Calculated properties

low-density non-crystalline InGaZnO₄ (mass density 4.75 g/cm³), In atom (bonded to 5 O and 1 H; to 6 O without the defect; 2.20 Å from the defect) at interstitial H (charge -1; as H on metal; nearest metals Zn at 1.7 Å, In at 2.2 Å, In at 2.2 Å, Ga at 2.9 Å and In at 3.3 Å) by r2SCAN meta-GGA (remark: such values missed their lab check, which had only other elements; a learned potential made the glass; usually not the lowest form at this charge; includes a lasting rearrangement of the glass) -> ¹¹⁵In quadrupolar coupling constant C_Q -227 MHz, asymmetry parameter η of the electric field gradient tensor 0.24
wurtzite GaN with Mg on 8.33% of the cation sites and Zr on 8.33% of the cation sites, stress-free, one quasi-random Ga40Mg4Zr4N48 cell by HSE06 on r²SCAN+rVV10 geometries (remark: this method missed its lab check) -> calculated band gap (counting any defect levels) 3.13 eV
H-covered Si(001)-2×1, strained by +3.0% in its plane, reaction SiH4(g) + H* → SiH3* + H2(g) (exchange with a surface group; the molecule's Si atom gives one of its own H atoms to the leaving group, and takes the surface's) at a surface Si atom, 2.51 nm² cell by ωB97M-V//r²SCAN+rVV10 (remark: not checked against measurements) -> ΔE_ads before reaction (negative if bound) -0.29 eV, overall reaction energy, from separated reactants to separated products -0.09 eV, reaction energy from separated reactants to adsorbed products, before desorption -0.11 eV, energy required to desorb the gaseous product 0.02 eV
Ruddlesden-Popper phase Sr₃Ti₂O₇, (001) film clamped to the lattice of SrMoO3, space group Fmm2 by r²SCAN+rVV10 (remark: not checked against measurements; functionals give different space groups) -> elastic strain energy relative to the stress-free state 92.1 meV per formula unit, in-plane stress (σxx + σyy)/2 (tensile positive) 4.7 GPa, epitaxial strain (biaxial, positive if tensile) 1.81 %